formula; space group; case; method; remark; result
bixbyite In₂O₃; -; (N_O + Ge_In) complex, charge +1, spin 1/2, on the In site with 6 O at a mean 2.18 Å, about C1 symmetry, nucleus: In with 5 O at 2.10 to 2.26 Å and 1 N at 2.50 Å, 2.5 Å from the atom with the most spin; r2SCAN on HSE06 geometries; this charge is never the stable one; "quadrupole coupling eQVzz/h of ¹¹⁵In -171 MHz; net spin on the atom (in its Voronoi cell) 0.010 electrons"
InGaZnO4; P2/m; Hf on In's site next to interstitial O, Ga and Zn ordered in rows, charge +2, spin 1/2, on the In site with 6 O at a mean 2.19 Å, about Cs symmetry, nucleus: In with 6 O at 2.16 to 2.24 Å, 4.76 Å from the atom with the most spin; hybrid DFT (HSE06); -; "quadrupole coupling eQVzz/h of ¹¹⁵In 186 MHz; field-gradient asymmetry η 0.54; net spin on the atom (in its Voronoi cell) 0.000 electrons"